First-principles data

At the ωB97M-V//PBE0-D3(BJ) level, gaseous Ru(dmbd)(CO)3 (dmbd: 2,3-dimethylbutadiene) shows a ground-state spin multiplicity of 1.
According to ωB97M-V//ωB97X-D3(BJ), gaseous Mo(CO)(NH3)⁺ (cation of: ammine(carbonyl)molybdenum) has a ground-state spin multiplicity of 6.
According to ωB97M-V//ωB97X-D3(BJ), gaseous RhOCl⁺ (cation of: chlorooxorhodium) (remark: a ground state's spin is unsure) has a ground-state spin multiplicity of 2.
According to ωB97M-V//ωB97X-D3(BJ), gaseous Sn(vinyl)2 (name: divinyltin) has a ground-state spin multiplicity of 1.
At the ωB97M-V//ωB97X-D3(BJ) level, gaseous Si(NH2)2 (name: diamidosilicon) shows a ground-state spin multiplicity of 1.
According to ωB97M-V//ωB97X-D3(BJ), gaseous Mo(cod)(CO)2 (name: dicarbonyl(1,5-cyclooctadiene)molybdenum) has a ground-state spin multiplicity of 1.
According to ωB97M-V//ωB97X-D3(BJ), gaseous MoF3(NH2)⁻ (anion of: amidotrifluoromolybdenum) has a ground-state spin multiplicity of 4.
According to ωB97M-V//ωB97X-D3(BJ), gaseous Ru(CO)3(CNMe)⁺ (cation of: tricarbonyl(methyl isocyanide)ruthenium) has a ground-state spin multiplicity of 2.
At the ωB97M-V//ωB97X-D3(BJ) level, gaseous CdBr⁺ (cation of: cadmium monobromide) shows a ground-state spin multiplicity of 1.
According to ωB97M-V//ωB97X-D3(BJ), gaseous MoCp(NO)⁻ (anion of: (cyclopentadienyl)(nitrosyl)molybdenum) has a ground-state spin multiplicity of 4.
According to ωB97M-V//ωB97X-D3(BJ), gaseous TaCl(OEt) (name: chloro(ethoxo)tantalum) (remark: a ground state's spin is unsure; spin-contaminated) has a ground-state spin multiplicity of 2.
According to ωB97M-V//ωB97X-D3(BJ), gaseous Cu(OH)(dmap)⁻ (rearranged, anion of: (1-dimethylamino-2-propoxo)(hydroxo)copper) has a ground-state spin multiplicity of 1.